Calculated properties

harmonic transition-state theory on r2SCAN+rVV10//rev-vdW-DF2 predicts that the dissociation of adsorbed MoOI₂ into adsorbed MoOI and I on Mo(321) (remark: the same calculation in rev-vdW-DF2 missed its lab check on barriers) has a log10 kb (s⁻¹ per site, unit coverages) at 300 °C of 8.7. r2SCAN+rVV10 predicts that RuO4 adsorbed on a full inhibitor layer of acetic acid (bound by AcOH → C2H3O2* + ½ H2; 7.6 per nm²) on bare Ru(0001) surface (1.57 nm² cell) (remark: not checked against measurements; the adsorbed precursor is ionized, so this holds only at about one per cell) has an E_ads of the molecule (negative = bound) of -1.15 eV. ωB97X-D3(BJ) gives the reactant complex of the gas-phase oxygen transfer Rh(acac) + N2O → RhO(acac) + N2 (triplet; acac: acetylacetonate) a Rh–N distance for the extra bond between the two reactants of 2.04 Å, a Mayer bond order of the additional Rh–N bond between the two reactants of 0.35, a Hirshfeld charge of the first reactant fragment of -0.04 e and a sum of atomic spin populations over the first reactant of 1.98. HSE06-D3(BJ)//r2SCAN+rVV10 predicts that an inhibitor layer of butanethiol (bound by BuSH + OH* → C4H9S* + H2O) on a-MoO₃ surface (4.1 OH nm⁻²) representing the native oxide of molybdenum (1.46 nm² cell) (remark: r2SCAN+rVV10 missed its lab check on layers' densities and losses; one patch of a glass that a learned potential made; this layer may not form) has a coverage-dependent reaction energy per added molecule (0 to 0.7 molecules per nm²) of -0.28 eV, a coverage-dependent reaction energy per added molecule (0.7 to 1.4 molecules per nm²) of -0.41 eV, a coverage-dependent reaction energy per added molecule (1.4 to 2 molecules per nm²) of -0.33 eV, a coverage-dependent reaction energy per added molecule (2 to 2.7 molecules per nm²) of -0.15 eV and a coverage-dependent reaction energy per added molecule (2.7 to 3.4 molecules per nm²) of -0.62 eV. r2SCAN+rVV10 predicts that wurtzite Ga0.75Sc0.25N with B on 12.5% of the cation sites (stress-free, one quasi-random Ga30Sc12B6N48 cell) (remark: not checked against measurements) has an a-axis lattice parameter of 3.233 Å and a c-axis length of 5.014 Å. LAK with a full core hole on r2SCAN geometries gives an O atom (of a hydroxyl; neighbours Zn at 2.05 Å (which has 4 O), Zn at 2.05 Å (4 O), Zn at 2.15 Å (4 O); H at 0.987 Å; 0.99 Å from the defect) at interstitial H (charge +1; as a hydroxyl; nearest metals Zn at 2.5 Å, Zn at 2.5 Å, Zn at 2.6 Å, Zn at 2.7 Å and Ga at 3.2 Å) in a-InGaZnO (In:Ga:Zn = 1:1:4) (1 eV broadening, energy scale calibrated to ZnO's measured peak) (remark: such values missed their lab check; a learned potential made the glass) an O K-edge absorption threshold (taken at a cross-section of 0.25 Mb) of 533.62 eV, a centroid energy of the O K-edge absorption spectrum between 528 and 548 eV of 539.20 eV, a 1st peak energy in O K-XANES (of 3 peaks) of 537.1 eV, an O K-edge XAS peak position (peak 2 of 3) of 539.0 eV and an O K-edge absorption peak energy (3rd of 3 peaks) of 542.8 eV. RPBE//rev-vdW-DF2 predicts that the elementary step SiH₃N(CH₃)₂* → SiH₂N(CH₃)₂* + H* on the Si-terminated (111) surface of CoSi₂ at a preadsorbed Si coverage of 16.1 nm⁻² (1.12 nm² cell) (remark: the reactant is unbound in this method, so this means little) has an Ea from the adsorbed reactant of 0.46 eV. vdW-DF2 gives octafluorocyclobutane adsorbed on bare Pt(111) (coverage 0.94 per nm², intact) (remark: the same calculation in r2SCAN+rVV10 missed its lab check) an energy of adsorption, negative when adsorption is favorable of -0.34 eV. PBEsol on r2SCAN geometries gives the antiphase domain boundary on (110) in AlAs (F-43m) (after sliding sideways from the ideal structure, under 2% tensile biaxial strain in the plane) (remark: not checked against measurements) a planar fault energy of 795 mJ/m². LDA on r2SCAN+rVV10 geometries predicts that the 180° domain wall on (10-10) in wurtzite Zn0.750Cd0.250O (the zigzag inversion boundary IDB*, one random arrangement of 216 sites) (remark: not checked against measurements) has a domain-wall energy of 153 mJ/m² and a mean domain-wall motion barrier (rigid planar wall, one step) of 233 mJ/m². PBEsol ΔSCF on HSE06 geometries predicts that an O atom (bonded to 2 Si at 1.64 to 1.81 Å and 1 Hf at 2.21 Å; 2.2 Å from the defect's centre; 1.8 Å into the amorphous SiO2 from the interface) at interstitial H (charge -1; 0.9 Å into the amorphous SiO2 from the interface) in a stack of amorphous HfO₂ on an amorphous SiO₂ substrate (remark: atoms' shifts narrowly missed their lab check; one small model of the interface; includes this model's interface dipole) has a ΔBE(O 1s) vs. the interior mean of defect-free amorphous HfO₂ of 1.35 eV, an initial-state O 1s CLS vs. the mean line of the defect-free a-HfO₂ interior of 0.43 eV and a ΔBE(O 1s), final-state component, w.r.t. avg. BE inside defect-free a-HfO₂ of 0.92 eV. DD-PBE0 on HSE06 geometries predicts that a defect pair of an oxygen vacancy defect and carbon incorporated on the aluminum sublattice (Vac_O–C_Al) in α-Al₂O₃ (R-3c) (charge 0, spin 1/2, about C1 symmetry, nucleus: Al with 6 O at 1.81 to 2.03 Å, 2.4 Å from the atom with the most spin) (remark: this charge is never the stable one; the isotropic part lacks core polarization) has an a_iso(²⁷Al) of 18.1 MHz and a ²⁷Al dipolar hyperfine coupling b (A∥ = a_iso + 2b) of 1.19 MHz. harmonic transition-state theory on r2SCAN+rVV10//rev-vdW-DF2 gives the splitting of surface-bound SiI₂ into adsorbed SiI and one iodine adatom on the silicon-terminated (111) face of C54-structure TiSi₂ precovered with 17.6 extra silicon atoms per square nanometer (1.36 nm² cell) (remark: the same calculation in rev-vdW-DF2 missed its lab check on clean surfaces' barriers; the layer has a lower arrangement that the search missed; the surface itself rearranges; the layer rearranges into a lower form than its reference; the search may have missed a lower arrangement of the layer) a log10 of the probability of reaction per surface impingement from the gas at 300 °C of 0.0. r2SCAN-D4/SMD//B3LYP-D4 predicts that the rupture of the Si–N bond of SiH(NH₂)₂–NHSiH₃ (a model compound for polysilazane or hydrogen-rich nitride) by the combined action of HF and H₃O⁺ in aqueous media (3 further explicit waters, etchant at 1 mol/L, its parts already together, associative path) (remark: this method missed its lab check; the change with temperature is unreliable; probably overstates the barrier, as another protonated group would leave first; ωB97M-V's Si-N barriers are far below those from measured etch rates) has a log10 of the reaction rate per bond in 1/s from the Eyring equation at 80 °C with the preassociated etchant complex at 1 M of 10.1. PBE0-D3(BJ)//ωB97X-D3(BJ) predicts that the gas-phase dissociative ionization e⁻ + Ru(CO)4(NCMe) → Ru(CO)3(NCMe) + CO⁺ + 2 e⁻ (NCMe: acetonitrile) (remark: not checked against measurements) has a thermochemical threshold at 0 K of 15.21 eV. PBEsol (partly with r2SCAN force constants) + T-matrix and Boltzmann transport gives H on Sb's site in zinc-blende GaSb (F-43m) (charge -2, H relaxed off the site, like an interstitial beside a vacancy, no free-carrier scattering, 1e20 defects/cm³) (remark: the same calculation in r2SCAN missed its lab check on dopants that give free carriers; the defect's scattering is probably a little low; from a small supercell, whose images affect the defect strongly; the host's gap nearly or wholly closes in this functional; rough, as an atom is too loosely held to be harmonic) an average phonon-defect scattering rate at 0.5 THz of 120 ns⁻¹, an average phonon-defect scattering rate at 1 THz of 54 ns⁻¹, an average phonon-defect scattering rate at 1.5 THz of 110 ns⁻¹, an average phonon-defect scattering rate at 2 THz of 99 ns⁻¹ and an average phonon-defect scattering rate at 3 THz of 140 ns⁻¹. r2SCAN gives an O atom (bonded to 1 Ga and 3 Zn; 3.50 Å from the defect) at an O vacancy (charge 0; the missing O was bonded to 2 In and 2 Zn; nearest metals In at 1.6 Å, Zn at 1.8 Å, Zn at 2.1 Å, In at 2.3 Å and Ga at 3.7 Å) in a-InGaZnO (In:Ga:Zn = 5:1:6) (remark: such values missed their lab check; a learned potential made the glass) a ¹⁷O quadrupole coupling C_Q (eQV_zz/h) of -2.36 MHz and an asymmetry parameter of the nuclear quadrupole interaction of 0.73. LDA predicts that layered hexagonal (held flat) GaN with Gd on 16.7% of the cation sites (clamped to the wurtzite phase's (0001) plane at -2% biaxial strain, one quasi-random Ga40Gd8N48 cell) (remark: not checked against measurements) has an a-axis lattice parameter of 3.197 Å and a c-axis length of 5.695 Å. scalar-relativistic r2SCAN gives the K–Y pair (neutral atoms, isolated) (lowest electronic state found, positive if the Y end is positive) a dipole moment at a separation of 1.2 Å of -0.23 D, a dipole moment at a separation of 1.3 Å of 0.20 D, a dipole moment at a separation of 1.4 Å of -0.19 D, a dipole moment at a separation of 1.5 Å of -0.55 D, a dipole moment at a separation of 1.6 Å of -1.04 D and a dipole moment at a separation of 1.8 Å of -2.56 D. HSE06 on r2SCAN geometries gives an O atom (bonded to 3 Ga at 1.84 to 2.00 Å) in amorphous Ga2O3 (defect-free, quenched sample 4) (remark: such values missed their lab check; a learned potential made the glass) a ¹⁷O quadrupole coupling C_Q (eQV_zz/h) of 5.65 MHz. r2SCAN-D4//ωB97X-D3(BJ) gives the gas-phase DI channel e⁻ + SnS₂ → 2e⁻ + SnS⁺ + S (remark: not checked against measurements) a thermochemical threshold at 0 K of 11.70 eV. PBEsol predicts that Ni on Rh's site at the 1/2⟨110⟩ edge dislocation in Rh (Fm-3m) (Burgers vector 1/2⟨110⟩, line along ⟨112⟩, glide plane (111), one defect per 9.3 Å of line) (remark: the same calculation in r2SCAN missed its lab check in other metals) has a defect–dislocation binding energy, positive for attraction of 0.39 eV. r2SCAN gives interstitial C at the coincidence interface of C54 TiSi2(001) with Ru(0001) (most stable site, one solute atom per 0.79 nm², matched at 1:3 surface cells, rotated by 29.9°, Ru strained by 2% and 1.4%, with a the shortest axis and c the longest) (remark: an idealized interface, with no sites tried inside the Ru) a solute-to-nearest-Si distance for the C solute of 1.93 Å, a solute-to-nearest-Ti distance for the C solute of 2.50 Å, a Bader charge of the carbon solute of -2.69 e and a carbon solute atomic volume from Voronoi analysis of 9.0 Å^3. HSE06 predicts that a vacancy of Y in cubic Y2O3 (Ia-3) (charge -2, spin 1/2, on the Y site with 6 O at a mean 2.28 Å, about C1 symmetry, nucleus: O with 3 Y at 2.15 to 2.20 Å, 3.2 Å from the atom with the most spin) (remark: this charge is never the stable one) has an isotropic hyperfine interaction with the oxygen-17 nucleus of -3.12 MHz, an electron–nuclear dipolar coupling constant T for ¹⁷O (A∥ = A_iso + 2T) of -3.86 MHz, a nuclear quadrupole coupling constant of ¹⁷O of -1.42 MHz, a nuclear quadrupole coupling asymmetry η of 0.05, a net unpaired spin inside the atomic Voronoi polyhedron of 0.022 electrons and a local s-channel spin population (PAW-sphere projection) of 0.001 electrons. LAK + Landauer transport gives the Σ53 (950)[001] symmetric tilt grain boundary in fcc Al (remark: the same calculation in r2SCAN missed its lab check) an area-normalized resistance of 0.418 fΩ m², a mean electron reflectivity of 36.5 % and a Landauer conductance per unit cross-sectional area of 0.8730 ×10¹⁵ S/m². PBEsol gives a 3-atom W cluster on chlorinated monoclinic HfO2(-111), with 2.3 terminal Cl and 6.9 bridging Cl per nm² (lowest form found, including any reaction with the surface) (remark: the same calculation in r2SCAN+rVV10 missed its lab check; may include a change of the surface itself; it reacts with the surface, and a lower structure may well be missing) a per-atom dissociation energy of the supported cluster into isolated adatoms of 1.27 eV. HSE06 (partly with r2SCAN force constants) + T-matrix and Boltzmann transport predicts that a fluorine interstitial defect (Fᵢ) in ZnO (charge -1, no free-carrier scattering, 1e20 defects/cm³, averaged over directions) (remark: the same calculation in r2SCAN missed its lab check on dopants that give free carriers; the defect's scattering is probably a little low) has a κL (300 K, massless defect, IFC perturbation only) of 43.3 W m-1 K-1. r2SCAN+rVV10 gives the band of the Si-N stretch of NH2 bonded to Hf and Si (mixed with the motion of the slab's own bonds; one mode per cell) at the reacting site after the step N-H* + Hf(NMe2)4 → N-Hf(NMe2)3* + HNMe2 on β-Si₃N₄(0001) with NH₂ and NH coverages of 6.0 and 6.0 nm⁻² (1.5 nm² cell) (remark: not checked against measurements; the product may have lower forms) an infrared band strength per cell for out-of-plane polarisation of 59 km/mol. r2SCAN predicts that a single F-for-O substitution in an amorphous oxide with cation composition In:Ga:Zn = 1:3:6 (at an O site originally bonded to Ga at 1.79 Å, Zn at 1.90 Å, Zn at 2.00 Å, Fermi level at the conduction band minimum, against ½F2 and ½O2) (remark: a learned potential made the glass; not checked against measurements; one site in one model; a lower form of another sort isn't counted) has an energy of formation for charge state +1 of -0.63 eV. HSE06 on r2SCAN geometries gives an O atom (bonded to 1 In and 3 Zn; 2.83 Å from the defect) at an O vacancy (charge 0; the missing O was bonded to 2 In and 1 Zn; nearest metals Zn at 1.7 Å, In at 1.9 Å, In at 2.1 Å, In at 3.3 Å and Zn at 3.5 Å) in a-InGaZnO (In:Ga:Zn = 2:1:3) (remark: such values missed their lab check; a learned potential made the glass; it may ionize in a larger cell) a ¹⁷O quadrupole coupling C_Q (eQV_zz/h) of 1.93 MHz. PBEsol with spin–orbit coupling + Landauer transport predicts that the C11b WSi2(110) / 2.8 O atoms per nm² / C11b WSi2(110) junction (listed from the bottom up, close-packed rows parallel) (remark: the same calculation in r2SCAN missed its lab check on sharp joins of pure metals; an idealized interface; sensitive to the cell, as the crystal has few channels; a lower structure may exist) has an area-normalized resistance of 11.0 fΩ m², a mean electron reflectivity of 59.4 % and a Landauer conductance per unit cross-sectional area of 0.05394 ×10¹⁵ S/m². ωB97M-V//ωB97X-D3(BJ) predicts that anion dissociation (RuHCl₃⁻ → RuCl₃⁻ + H, gas phase) (remark: not checked against measurements; a ground state's spin is unsure) has an energy of dissociation at 0 K of 1.99 eV.